compound	case	method	average in-plane Young's modulus Y2D [N/m]
AsNbSe4	sheet	DFT-PBE	43.17
InTe	free-standing 2D crystal	MACE-MPA-0+D3(BJ) (machine-learned potential)	38.47